Simulation summary

Task: estimate the r2SCAN result for the (11-20) face of α-titanium(III) oxide.
Answer: work function 3.75 eV
When Ti2O3 (R-3c) is measured, the work function is 3.9 eV (single crystal, (10-12) face, UHV cleaved).

Task: estimate the r2SCAN result for the (3 3 1) face of C15 SrIr2.
Answer: work function 3.03 eV

Q: What does r2SCAN give for the (11-22) face of Zr5NiGe3 (P63/mcm) (without spin polarization)?
A: The work function is 3.81 eV.

Q: What does r2SCAN give for the (001) surface of La6Ge3N2 (I4/mmm)?
A: The work function is 2.51 eV.

Q: What does r2SCAN give for the (11-20) face of Ni7Sn (P-6m2)?
A: The work function is 4.40 eV.

Q: What does r2SCAN give for the (1 0 0) face of BaRhGe3 (I4mm)?
A: The work function is 3.52 eV.

Task: estimate the r2SCAN result for the (211) surface of Ta2Si (I4/mcm).
Answer: work function 4.39 eV

Task: estimate the r2SCAN result for the (1 1 0) face of orthorhombic Ni3Sb (without spin polarization).
Answer: work function 4.53 eV